## HfIrCu in #63, under biaxial strain of -1.6% in the (010) plane
r²SCAN results
lattice constant a: 4.127 Å
lattice constant b: 9.261 Å
lattice constant c: 4.977 Å
density: 15.16 g/cm³
mean distance to the nearest neighbour: 2.589 Å
shortest distance from Ir to its first shell of neighbours: 2.580 Å

## Ag5In in #12
GGA-PBEsol results
lattice constant a: 5.061 Å
lattice constant b: 8.671 Å
lattice constant c: 5.077 Å
density: 10.42 g/cm³
mean distance to the nearest neighbour: 2.881 Å
β of the conventional cell: 110.7 °